Computed values

1. Ga2CS (I-42d): r²SCAN density 4.83 g/cm³, energy above competing phases 117 meV/atom, cohesive energy 4.33 eV/atom
2. Sc$_{5}$As$_{4}$Te (No. 194): PBEsol density 5.24 g/cm³, energy above competing phases 4 meV/atom, states at Fermi level 0.24 per eV per atom
3. TiIrO4 (Cmmm): r²SCAN density 7.94 g/cm³, energy above competing phases 72 meV/atom, cohesive energy 5.93 eV/atom, states at Fermi level 0.38 per eV per atom
4. Er$_{3}$RuC$_{4}$ (No. 71): r²SCAN density 10.11 g/cm³, energy above competing phases 20 meV/atom, states at Fermi level 0.39 per eV per atom
5. TlMnF3 (Pm-3m): r²SCAN density 6.94 g/cm³, energy above competing phases -25 meV/atom, cohesive energy 4.13 eV/atom; vs measured: density 6.79 g/cm³ (cubic perovskite)
6. TmOI (P4/nmm): r²SCAN+D4 density 7.50 g/cm³, energy above competing phases -110 meV/atom
7. calcium ferrate(VI) (CaFeO$_{4}$) (No. 88): r²SCAN density 3.62 g/cm³, energy above competing phases 98 meV/atom, cohesive energy 4.82 eV/atom
8. Zr4AlN2 (P63/mmc): r²SCAN density 6.07 g/cm³, energy above competing phases 103 meV/atom, cohesive energy 6.37 eV/atom, states at Fermi level 0.40 per eV per atom
9. pyrochlore Er$_{2}$V$_{2}$O$_{7}$: r²SCAN density 7.44 g/cm³, energy above competing phases 46 meV/atom, states at Fermi level 0.06 per eV per atom
10. BaZrO3 (Imma): r²SCAN+rVV10 density 6.23 g/cm³, energy above competing phases -54 meV/atom, cohesive energy 7.02 eV/atom; vs measured: BaZrO3 (cubic, Pm-3m): density 6.26 g/cm³ (theoretical density)
11. GaAlP$_{2}$ (No. 115): r²SCAN density 3.23 g/cm³, energy above competing phases 4 meV/atom, cohesive energy 3.93 eV/atom
12. calcium gallate (CaGa$_{2}$O$_{4}$) (No. 4): r²SCAN+rVV10 density 4.39 g/cm³, energy above competing phases 46 meV/atom, cohesive energy 5.26 eV/atom
13. NaYS2 (R-3m): r²SCAN+rVV10 density 3.27 g/cm³, energy above competing phases -150 meV/atom, cohesive energy 5.06 eV/atom
14. low-temperature tetragonal La$_{2}$NiO$_{4}$: r²SCAN+U density 6.95 g/cm³, energy above competing phases 10 meV/atom; vs measured: La2NiO4 (Fmmm): density 7.02 g/cm³ (powder, 298 K, from literature cell parameters, X-ray density)
15. BiTiNbO$_{6}$ (No. 1): r²SCAN+rVV10 density 6.19 g/cm³, energy above competing phases 16 meV/atom, cohesive energy 6.16 eV/atom
16. Ag2SiS3 (P21/c): r²SCAN density 4.38 g/cm³, energy above competing phases 3 meV/atom, cohesive energy 3.67 eV/atom; vs measured: density 4.3988 g/cm³ (monoclinic, calculated from X-ray cell)